{"formula": "low-cristobalite SiO₂(101) (single-silanol coverage: 4.9 nm⁻²)", "case": "band of the C-H stretch of CH bonded to two C and Ru (the higher in wavenumber of 2 such; one mode per cell) at the reacting site after the step Ru(chd)(CO)3 → Ru(chd)(CO)2* + CO (chd = 1,3-cyclohexadiene), slab model with a cell area of 1.6 nm²", "xc": "r2SCAN+rVV10", "remark": "the product may have lower forms", "average interatomic distance in the bonds that stretch [Å]": 1.084, "interatomic force constant along the bond axis, from the Cartesian Hessian [eV/Å²]": 32.8}